Q: What does r2SCAN+rVV10 give for a shorted capacitor of tetragonal (P4mm) PbZr0.5Ti0.5O3 (001) between Ru(0001) electrodes (11 cation planes thick, ending in (Zr,Ti)O2, ordered alloy, hcp Ru strained to fit the film, abrupt single-domain model, at the interface that the polarization points toward) (remark: not checked against measurements)?
A: The 2D density of Zr(film)···Ru(electrode) close contacts is 12.6 per nm², the closest Zr(film)···Ru(electrode) contact is 2.62 Å and the ⟨d⟩ of Zr(film)–Ru(electrode) contacts is 3.10 Å.